First-principles data

## ordered NbS0.75Se1.25 [P3m1], [1-100] axis strained uniaxially by +2.4%
rVV10 results
mean atomic volume: 22.2 Å^3/atom